[r2SCAN+rVV10] slab model of the orthorhombic Pca21 HfO2 (001) surface (free-standing, 3 cation layers), polarized along c, with F⁻ adsorbates on the positive surface and fluorine substituted for oxygen on the negative, each at a coverage of 1 per 26 Å² (remark: not checked against measurements; the k-mesh can miss a band edge): ionisation potential at the positive polar surface = 6.12 eV, IP (P⁻ surface) = 7.48 eV, electron affinity χ of the positively poled surface = 2.41 eV, electron affinity (negative polarization face) = 3.77 eV, calculated energy band gap (counting any surface states) = 3.7 eV
[r²SCAN] Σ51 (117)[1-10] symmetric tilt grain boundary in bcc Mo: largest cavity radius, center to nearest nucleus = 2.24 Å
[RPBE-D3//r2SCAN+rVV10] Hf(NEtMe)4 adsorbed on amorphous SiO2 with 4.1 F per nm², adsorbed as the whole molecule, 0.69 per square nanometre (remark: not checked against measurements; one small patch, and a learned potential made the glass; the surface is metastable, as it has a lower form): E_ads (negative for stable adsorption) = -1.01 eV
[LC-ωPBE-D3(BJ)/SMD//B3LYP-D4] Si(OH)2(OSiH3)(CH2CH3) + H3PO4 → Si(OH)2(CH2CH3)(OP(O)(OH)2) + SiH3(OH) in water, in pure water, 1 M undissociated molecules, continuum solvation only (remark: checked against only a few measurements): ΔG of reaction (25 °C) = 6.2 kJ mol⁻¹
[LAK on r2SCAN geometries] a-InGaZnO4 (low density, 5.53 g/cc), O atom (bonded to 2 In and 1 Zn; 3.47 Å from the defect) at interstitial H (charge +1; as a hydroxyl; nearest metals Ga at 2.4 Å, Ga at 2.5 Å, In at 2.7 Å, Ga at 2.8 Å and In at 3.5 Å) (remark: such values missed their lab check; a learned potential made the glass): ¹⁷O quadrupolar coupling constant C_Q = 4.57 MHz
[rev-vdW-DF2] bare Ta(110), ordered monolayer of the phosphonic acid C18H39O3P (R-PO(OH)2 → RPO3H* + ½ H2, R = octadecyl), 4.35 molecules per nm², 1 per cell (remark: not checked against measurements): energy of reaction per attached molecule starting from the unfunctionalised substrate and the gas (negative if downhill) = -4.47 eV, ΔE_rxn per unit area (vs uncoated surface + gas, negative if exothermic) = -19.4 eV/nm², bare-substrate work function = 5.04 eV
[r2SCAN on PBEsol geometries] cubic Al3Sc [Pm-3m, No. 221], randomly distributed substitutional Sc on Al sites, concentration 8% on the aluminum sublattice, 5.8 per 100 sites overall: estimated relative weight of Sc states in the Fermi-level PDOS = 81 %, estimated relative weight of Al states in the Fermi-level PDOS = 19 %
[LAK on r2SCAN geometries] amorphous multicomponent oxide with In, Ga and Zn cations in a mole ratio of 1:3:2, Ga atom (bonded to 4 O at 1.84 to 1.93 Å), defect-free quenched configuration #2 (remark: such values missed their lab check; a learned potential made the glass): ⁷¹Ga quadrupolar coupling constant C_Q = 15.9 MHz
[RPBE + defect scattering theory] tetragonal Hf2Si [I4/mcm, No. 140], Hf_i (remark: not checked against measurements; another form has nearly the same energy): direction-averaged residual resistivity per atomic percent in the dilute limit = 47.6 μΩ cm per at.%
[r²SCAN] hcp Ru(10-11) surface covered by a thin SiO2 layer quenched from the melt, layer areal density 40 atoms nm⁻², mean over 2 realizations, cleaved with the outermost plane 0.34 Å above the second, in-plane cell area 105 Å² (remark: not checked against measurements; a learned potential made the layer): k∥-conserving fraction of electron reflection = 0.40, interband reflection probability of electrons = 0.63
[r²SCAN] amorphous Ga-Zn oxide (Ga:Zn = 1:2), O atom (neighbours Ga at 1.85 Å (which has 4 O), Zn at 2.02 Å (4 O), Zn at 2.03 Å (4 O), Zn at 2.20 Å (4 O); 2.89 Å from the defect) at an O vacancy (charge 0; the missing O was bonded to 2 Ga and 1 Zn; nearest metals Ga at 1.5 Å, Ga at 1.6 Å, Zn at 2.0 Å, Zn at 2.7 Å and Zn at 3.6 Å) (remark: not checked against measurements; a learned potential made the glass; with the core hole its sign may differ): O 1s binding energy shift in the initial-state approximation, relative to the O mean in the pristine film = 0.19 eV, initial-state ΔBE(O 1s) vs. the same atom without the defect = 0.28 eV
[rev-vdW-DF2] Ir in place of one Co atom 3.8 Å below the Si-terminated CoSi2(111) surface: vertical offset of Ir above the highest atoms of the clean substrate = -3.73 Å, off-center displacement of Ir = 0.05 Å, Ir–Si NN distance = 2.44 Å, net Bader charge of Ir = -2.15 e, maximum relaxation distance of any host atom = 0.21 Å